Simulation summary

Formula & Symmetry & System & Functional & Remark & Substitution energy [eV] \\
\hline
Bi3Sb3Se4Te5 & P1 & phosphorus substituting for selenium (P_Se) (next to 3 Bi), 1 in 8 & r²SCAN+D3(BJ) & doubtful & 1.5 \\
Sc6In2CN & Fm-3m & lead substituting for indium (Pb_In), 1 in 8 & PET-MAD-S 1.6 (machine-learned potential) & - & 0.1 \\
Ti7PtSi8 & Pm & arsenic substituting for silicon (As_Si) (site 1 of 8), 1 in 16 & GGA-PBE & - & 0.5 \\
SiGe & P-6m2 & nitrogen substituting for germanium (N_Ge), under +0.8% of biaxial strain in the (0001) plane, 1 in 18 & GGA-PBE & doubtful: it includes the strain energy of another functional's geometry & 1.5 \\
In3B2AlSb6 & P2 & germanium substituting for antimony (Ge_Sb) (next to 1 B), 1 in 12 & SevenNet-0 (machine-learned potential) & - & 0.1 \\
Ti2MoCN2 & P-6m2 & O substituting for N, 1 in 8 & GGA-PBEsol & - & -1.2 \\
TaNbO5 & Pm & fluorine substituting for oxygen (F_O) (next to 2 Ta), 1 in 20 & GGA-PBEsol & - & -0.6 \\
ThCoSn & P-62m & indium substituting for tin (In_Sn), 1 in 9 & r²SCAN & - & 0.3 \\
Ga3AlAs4 & Amm2 & phosphorus substituting for arsenic (P_As) (next to 4 Ga), 1 in 16 & GGA-PBE & - & -0.1 \\
W2STe3 & P3m1 & antimony substituting for sulfur (Sb_S), 1 in 4 & SevenNet-l3i5 (machine-learned potential) & doubtful: it includes the strain energy of another functional's geometry & 1.7 \\
In2Ga3AlN6 & P3m1 & oxygen substituting for nitrogen (O_N) (site 6 of 6), 1 in 24 & GGA-PBEsol & doubtful & -1.5 \\
Ge3Si & P2/m & phosphorus substituting for germanium (P_Ge) (next to 3 Ge and 1 Si), 1 in 24 & DFT-LDA & doubtful: it includes the strain energy of another functional's geometry & 0.3 \\
KAlTe2 & I4/mcm & germanium substituting for aluminum (Ge_Al), under -2% of biaxial strain in the (001) plane, 1 in 8 & AM05 & doubtful: it includes the strain energy of another functional's geometry & 1.4 \\
Si5GeN8 & Cc & oxygen substituting for nitrogen (O_N) (site 8 of 8), 1 in 16 & MACE-MPA-0 (machine-learned potential) & - & -1.6 \\
fluorite-type cobalt disilicide & Fm-3m & zinc substituting for cobalt (Zn_Co), 1 in 8 & GGA-PBE & - & 2.4 \\
Mo6TlSe8 & R-3 & S substituting for Se (3-fold site), 1 in 16 & DFT-LDA & doubtful: it includes the strain energy of another functional's geometry & -0.7 \\
PtTe & R-3m & Br substituting for Te, 1 in 14 & r²SCAN+D3(BJ) & - & 0.3 \\
InGaSe2 & Pm & magnesium substituting for gallium (Mg_Ga) (site 3 of 4), 1 in 8 & PET-MAD-S 1.6+D3(BJ) (machine-learned potential) & - & -0.5 \\
SnSi3C4 & P-43m & Al substituting for Sn, 1 in 4 & revPBE & - & -1.1 \\
dhcp Al & P63/mmc & B substituting for Al (site 1 of 2), under +2% of biaxial strain in the (0001) plane, 1 in 36 & PET-OMAD-S (machine-learned potential) & - & 1.8 \\
Ni & Fm-3m & Ag substituting for Ni, 1 in 27 & GGA-PBE & - & 1.2 \\
BaPtP & P2_13 & tellurium substituting for phosphorus (Te_P), 1 in 8 & r²SCAN+rVV10 & doubtful: it includes the strain energy of another functional's geometry & 0.4 \\
WMoO6 & P4mm & niobium substituting for molybdenum (Nb_Mo), 1 in 4 & r²SCAN & - & -0.9 \\
Pb2TiNbO6 & P4/mmm & fluorine substituting for oxygen (F_O) (next to 1 Nb and 1 Ti), 1 in 18 & SevenNet-0 (machine-learned potential) & - & 0.1 \\
TiNi3As4 & P-3m1 & Hf substituting for Ti, 1 in 4 & GGA-PBE & doubtful: it includes the strain energy of another functional's geometry & -0.1 \\
HfZrS4 & P2/m & arsenic substituting for sulfur (As_S) (next to 1 Hf and 2 Zr), under +2% of biaxial strain in the (100) plane ({0001} on the underlying hexagonal axes), 1 in 16 & rev-vdW-DF2 & - & 2.8 \\
Ta2W2Se7Te & P3m1 & bromine substituting for selenium (Br_Se) (site 5 of 7), 1 in 21 & PET-OMAD-S (machine-learned potential) & doubtful: it includes the strain energy of another functional's geometry & 0.9 \\
GeSi15 & Cm & Al substituting for Si (site 3 of 15), 1 in 45 & PET-MAD-S 1.6 (machine-learned potential) & - & 0.4 \\
GeSi3O8 & P-4 & boron substituting for silicon (B_Si) (site 2 of 2), 1 in 6 & MACE-MPA-0 (machine-learned potential) & - & 3.8 \\
cupric sulfide & P4_2/mmc & aluminum substituting for copper (Al_Cu), 1 in 16 & SevenNet-0 (machine-learned potential) & - & -1.3 \\
ZrCl4 & P-1 & Br substituting for Cl (1-fold site), 1 in 24 & r²SCAN & doubtful: it includes the strain energy of another functional's geometry & 0.4 \\
Ge3Si3N8 & C2 & Ga substituting for Ge (site 1 of 2), 1 in 6 & SCAN & doubtful: it includes the strain energy of another functional's geometry & 0.8 \\